Task: estimate the r2SCAN+rVV10 with HSE06 band edges result for a C dopant on a Pb site (CPb) in rock-salt PbSe (Fm-3m) (remark: a lower state may be missing; this method missed its lab check on levels).
Answer: ZPL (h⁺ capture at q = +1) 0.53 eV, Franck–Condon shift for hole capture at charge +1 0.29 eV, average phonon energy for hole capture in charge state +1 29 meV, lower limit of the Huang-Rhys parameter for hole capture at q = +1 9.8 and classical hole capture barrier from the configuration coordinate diagram (initial charge +1) 0.05 eV

Task: estimate the PBE0-D3(BJ)/SMD//B3LYP-D4 result for the aqueous oxidation of the Si-Ge bond of SiH2(GeH3)-GeH3 (a cluster model of SiGe) by HO2⁻ (no further explicit waters, etchant at 1 mol/L, multistep oxidation) (remark: this method missed its lab check; no saddle was found, so a constrained structure stands in for it; with so few waters the separated reactants lie too high, so the etchant seems too reactive).
Answer: Gibbs free energy of the first transition state (Si-O bond formation) relative to the separated reactants at 25 °C 30.7 kJ mol⁻¹

Q: What does PBEsol give for the band of the rock of CH3 bonded to O (6 modes per cell) at the reacting site before the step O-Hf(OMe)3* + H2O → O-Hf(OH)(OMe)2* + MeOH (earlier: Hf(OMe)4 monomer binds at O-H and loses OMe as MeOH) on α-cristobalite SiO2(101) slab bearing 4.9 single silanols (≡Si-OH) per square nanometer of surface (1.6 nm² per periodic cell) (remark: such values missed their lab check in r2SCAN+rVV10)?
A: The harmonic band position averaged over modes with intensities as weights is 1133 1/cm.

Q: What does r2SCAN with HSE06 band edges + a polaron self-interaction correction give for interstitial F (F_i) in ZnMgO2 (Pmc2_1) (chemically ordered alloy) (remark: a lower state may be missing; a charge may not be stable; the host's gap may be too narrow; the carriers probably lie mostly on the host's atoms)?
A: The (0/1-) defect level above the top of the valence band is 1.70 eV and the (0/1-) defect level below the bottom of the conduction band is 2.17 eV.

Task: estimate the B2GP-PLYP-D3(BJ)//ωB97X-D3(BJ) result for the gas-phase dissociative ionization e⁻ + BCl2(iPr-amd) → BCl(iPr-amd)⁺ + Cl + 2 e⁻ (iPr-amd: N,N'-diisopropylacetamidinato) (remark: not checked against measurements).
Answer: thermochemical reaction threshold ΔE(0 K) 9.63 eV

Q: What does r2SCAN+rVV10 give for an unsupported (111) nanosheet comprising 8 cationic layers of orthorhombic Pca21-HfO2 (c as the polar axis, 4 O removed from each side per 45 Å² cell, 2 F added for every O removed) (remark: not checked against measurements; includes the effect of the field from its faces' net charge)?
A: The energy with respect to the bulk monoclinic (P21/c) phase and isolated HF and H2O molecules at 0 K is -99.2 meV per cation.

Task: estimate the PBE0-D3(BJ) on r2SCAN+rVV10 geometries result for the reaction La-O + H2 → La-H + H-O of one molecule with one La-O bond in LaAlO3 with an amorphous structure (for cleavage of one 2.22 Å bond chosen for its low final-state energy, with attack on La bound to 6 O and the leaving O bridging 3 La at 118° and 127° to the cleaved bond) (remark: a learned potential made the glass; the attacked bond doesn't fully break).
Answer: theoretical supercell bandgap at the Γ point in the transition state 5.97 eV and theoretical zone-center band gap of the reacted supercell 5.40 eV

Q: What does r2SCAN on HSE06 geometries give for the Zn–vacancy complex (ZnGa–VN) in wurtzite GaN (P6_3mc) (charge +1, spin 1/2, about Cs symmetry, nucleus: Ga with 3 N at 1.89 Å, 3.51 Å from the atom with the most spin) (remark: this charge is never the stable one)?
A: The e²qQ/h for ⁶⁹Ga is 84.8 MHz and the integrated spin magnetization in the atom's Voronoi volume is 0.135 electrons.

Task: estimate the r2SCAN result for an O atom (bonded to 2 In and 2 Zn at 1.96 to 2.18 Å) in a-InZnO (In:Zn = 1:3) (quenched structure 6, no defects) (remark: such values missed their lab check; a learned potential made the glass).
Answer: ¹⁷O NMR quadrupolar coupling parameter C_Q 1.12 MHz and asymmetry ηQ of the quadrupole coupling tensor 0.47

Task: estimate the r2SCAN+rVV10 result for the removal of one surface atom as SiF2(g) on initially bare Si(111), with adatoms and rest atoms (2×2), after adsorbing 11.7 F per nm² (1.53 nm² cell) (remark: not checked against measurements; a rebuilt layer, which a real surface needn't reach; an upper bound).
Answer: energy required for removal at the least strongly held site found, any ligands being taken from the surface 2.34 eV

Q: What does PBEsol on HSE06 geometries give for vanadium (V, which isn't a vacancy) on Ti's site in anatase TiO2 (I41/amd) (charge +2, spin 1/2, about C1 symmetry, nucleus: O with 2 Ti at 2.07 to 2.23 Å and 1 V at 2.09 Å, with the most spin) (remark: a lower, rearranged state exists)?
A: The a_iso(¹⁷O) is -26.4 MHz, the axial component of the ¹⁷O hyperfine tensor, (A∥ − A_iso)/2 is -99.5 MHz, the ¹⁷O nuclear quadrupole coupling e²Qq/h is -9.89 MHz and the integrated spin magnetization in the atom's Voronoi volume is 0.690 electrons.

Task: estimate the r2SCAN result for an O atom (neighbours Zn at 1.92 Å (which has 4 O), Zn at 1.97 Å (3 O), Zn at 1.99 Å (4 O), Zn at 2.01 Å (4 O); 3.24 Å from the defect) at an O vacancy holding one H (charge 0; as H on metal; the missing O was bonded to 1 Ga and 3 Zn; nearest metals Ga at 1.7 Å, Zn at 2.0 Å, Zn at 2.8 Å, Zn at 3.1 Å and Ga at 3.5 Å) in a-GaZnO (Ga:Zn = 1:2) (remark: not checked against measurements; a learned potential made the glass; the structure isn't a minimum in HSE06; it may ionize in a larger cell; this form is never the stable one in HSE06).
Answer: ¹⁷O Fermi contact term -68.5 MHz, smallest-magnitude principal value of the ¹⁷O hyperfine tensor -63.5 MHz, ¹⁷O hyperfine principal value (intermediate in magnitude) -64.0 MHz and oxygen-17 principal hyperfine parameter A of largest magnitude -78.1 MHz

Q: What does one-shot HSE06 on r2SCAN+rVV10 orbitals and geometries give for a free-standing (001) film of 6 cation layers cut from polar orthorhombic (Pca21) Hf0.5Zr0.5O2 (polar axis c, Hf and Zr in alternate planes, 1×2 cell, with 2 × (OH⁻ added on the positive face and H⁺ added on the negative face), doped with 1 La for Hf and 1 F for O per 53 Å² cell, dopants in the middle layers) (remark: not checked against measurements; includes a lasting rearrangement of the host; includes a rearrangement of a face)?
A: The energy of solution of La from hexagonal La2O3 and HF, releasing monoclinic HfO2 and H2O is -0.840 eV per La.

Q: What does optB88-vdW//rev-vdW-DF2 give for Ir(C2H4) on N-precovered Ir(111) (5.8 N/nm²) (slab cell with a surface area of 1.03 nm²) (remark: the same calculation in rev-vdW-DF2 missed its lab check on clean surfaces)?
A: The formation energy (reference species: Ir(s), CH4(g), H2(g)) is 2.48 eV and the adsorption energy penalty vs. the clean surface (positive = weaker binding) is 0.44 eV.

Task: estimate the LC-ωPBE-D3(BJ)/SMD//B3LYP-D4 result for the aqueous oxidation of the Si-Ge bond of SiH3-GeH3 (a cluster model of SiGe) by ClO⁻ (3 further explicit waters, etchant at 1 mol/L, one-step oxidation) (remark: this method missed its lab check).
Answer: Gibbs free energy of the reactant complex relative to the separated reactants at 25 °C 27.5 kJ mol⁻¹, Gibbs energy of the transition state relative to the separated reactants (Si-O forms, Ge-O forms, Si-Ge breaks and O-Cl breaks, 25 °C) 84.4 kJ/mol and Gibbs free energy of the product complex relative to the separated reactants at 25 °C -377.7 kJ mol⁻¹

Q: What does LAK on r2SCAN geometries give for a Ga atom (neighbours O at 1.85, 1.85 and 1.95 Å; H at 1.54 Å; nearest metal In at 2.95 Å; 1.54 Å from the defect) at an O vacancy holding one H (charge -1; as H on metal; the missing O was bonded to 1 In and 2 Ga; nearest metals In at 1.8 Å, Ga at 2.0 Å, Ga at 2.2 Å, Ga at 3.3 Å and Ga at 3.5 Å) in amorphous In-Ga oxide (In:Ga = 1:5) (remark: such values missed their lab check; a learned potential made the glass; metals trap two of the electrons, and in HSE06 such forms are almost never as stable as charge +1)?
A: The gallium-71 quadrupolar coupling C_Q is -27.4 MHz and the asymmetry ηQ of the quadrupole coupling tensor is 0.61.

Task: estimate the r2SCAN result for tin-doped diamond (Fd-3m, 0.781% of C sites substituted, 1.4×10²¹ cm⁻³) (regularly spaced neutral dopants, constrained to the pristine r2SCAN cell, no SO coupling) (remark: not checked against measurements).
Answer: CB group velocity divided by that of the pristine host, corrected for supercell folding and taken at the level one electron per impurity atom would reach 0.99, unfolded conduction band (CB) weight at the Fermi level for an electron density equal to the dopant density 84 %, fraction of conduction-band weight on tin at the level one electron per dopant would fill to 1.2 % and contribution of the replaced host atom to the conduction band before doping, at the Fermi level for one electron per dopant 0.8 %

Task: estimate the harmonic transition-state theory on r2SCAN+rVV10//rev-vdW-DF2 result for the reaction Si2H6* + Br* → SiH3SiH2* + HBr* on Si-terminated tetragonal WSi2(112) precovered with 6.4 Br per nm² (1.24 nm² cell) (remark: the same calculation in rev-vdW-DF2 missed its lab check on clean surfaces' barriers; the surface itself rearranges; the layer rearranges into a higher form than its reference, and a lower one may exist; the layer has a lower arrangement that the search missed).
Answer: log10 k_fwd (s⁻¹ per site, unit coverages) at 200 °C -10.1, log10 k_fwd (s⁻¹ per site, unit coverages) at 300 °C -6.2 and log10 k_fwd (s⁻¹ per site, unit coverages) at 400 °C -3.4

Q: What does G0W0@ωB97X-D3(BJ)//ωB97X-D3(BJ) give for gaseous Cu(acac)(NCMe) (name: (acetonitrile)(acetylacetonato)copper) (remark: not checked against measurements)?
A: The ionisation energy of occupied level 1, counted from the highest, degenerate levels grouped is 7.0 eV, the ionisation energy of occupied level 2, counted from the highest, degenerate levels grouped is 7.6 eV, the ionisation energy of occupied level 3, counted from the highest, degenerate levels grouped is 7.8 eV, the ionisation energy of occupied level 4, counted from the highest, degenerate levels grouped is 8.4 eV, the ionisation energy of occupied level 5, counted from the highest, degenerate levels grouped is 9.5 eV and the ionisation energy of occupied level 6, counted from the highest, degenerate levels grouped is 10.1 eV.

Task: estimate the r2SCAN+rVV10//rev-vdW-DF2 result for the reaction SiHCl3* → SiHCl2* + Cl* on Si-terminated NbSi2(10-12) precovered with 16.3 F per nm² (1.53 nm² cell) (remark: the same calculation in rev-vdW-DF2 missed its lab check on clean surfaces' barriers; the surface itself rearranges; the layer rearranges into a higher form than its reference, and a lower one may exist; an adsorbed state may be short-lived; the layer has a lower arrangement that the search missed; the barrier may be too high, as the path starts above the reactants' lowest state; may include a further rebuilding of the surface).
Answer: reverse activation energy relative to the separately adsorbed products 2.71 eV

Task: estimate the PBE0-D3(BJ)/SMD//B3LYP-D4 with no outer waters result for the aqueous conversion of [Ce(C2H4NO2)2(OH)(H2O)3] (dodecahedral, doublet, ligand bound by 2 amine N and 2 carboxyl O) to [Ce(C2H4NO2)2(OH)(H2O)3] (pentagonal bipyramidal, doublet, ligand bound by 1 amine N and 2 carboxyl O) (ligand, in any protonation state: glycinate) (remark: not checked against measurements).
Answer: ΔG° at 25 °C -3.1 kJ mol⁻¹

Q: What does r2SCAN+rVV10 give for a short-circuited RuAl(110)/wurtzite AlN(0001)/RuAl(110) capacitor (8 cation planes thick, CsCl-type RuAl strained to fit the film, abrupt single-domain model, polarized from bottom to top, with one N vacancy in the outermost layer at the top interface, one per 83 Å², neutral cell, planes counted from the interface that the polarization points away from) (remark: not checked against measurements; the electrode is strained by up to 6.2%; an electrode reconstructed)?
A: The out-of-plane polar cation–anion displacement in cation layer 1 is 0.57 angstrom, the out-of-plane polar cation–anion displacement in cation layer 2 is 0.58 angstrom, the out-of-plane polar cation–anion displacement in cation layer 3 is 0.58 angstrom, the out-of-plane polar cation–anion displacement in cation layer 4 is 0.58 angstrom, the out-of-plane polar cation–anion displacement in cation layer 5 is 0.58 angstrom and the out-of-plane polar cation–anion displacement in cation layer 6 is 0.58 angstrom.

Task: estimate the r2SCAN+rVV10 result for a surface Pt atom (bonded to H and 9 Pt, and to Si of the adsorbate; 0.1 Å above the adsorbate-free surface's top heavy atom) beside reacted SiH3(NiPr2) (split into C6H14NSi (on Pt) and 3 × H (on Pt)) on bare Pt(111) (coverage 0.94 per nm²) (remark: other products may be lower).
Answer: Pt–H bond length 1.86 angstrom, smallest bonded Pt–Pt distance 2.81 angstrom, largest bond length d(Pt–Pt) 2.89 angstrom and Pt–Si(ads) bond length 2.31 angstrom

Q: What does r2SCAN+rVV10 give for the reaction 1/2 O2(g) → O(surface) on O/Nb(110) with 19.6 O atoms nm⁻² adsorbed on the originally clean surface (0.92 nm² slab cell) (remark: this method missed its lab check; a rebuilt layer, which a real surface needn't reach)?
A: The average reaction energy from zero to this coverage is -4.84 eV and the interval-averaged reaction energy (coverage from 13.0/nm² to the current coverage) is -4.85 eV.